At the r2SCAN+rVV10 level, the band of the antisymmetric N-H stretch of weakly hydrogen-bonded NH2 bonded to Si (one mode per cell) at the reacting site after the step N-H* + SiMe3Cl → N-SiMe3* + HCl on (0001)-oriented β-Si$_{3}$N$_{4}$ with 6.0 NH$_{2}$ and 6.0 NH surface species per nm² (1.5 nm² cell) (remark: the product may have lower forms) shows a length of the H···C or H···N hydrogen bond of 2.44 Å.